DFT results

compound; space group; theory; heat of formation [eV per atom]; expt.
Ta5C4N; R3m; r²SCAN; -0.78; -
NdNiAl; Pnma, #62; r²SCAN; -0.51; -
TiO; F-43m, #216; r²SCAN; -2.69; TiO (phase not stated): formation enthalpy -519.7 kJ/mol (298 K)
ThCu4Zn; P6_3mc, #186; r²SCAN; -0.16; -